First-principles data

formula; symmetry; method; average volume per atom [Å^3/atom]
IrB2 (iridium diboride); Pmmn, #59; PBEsol; 9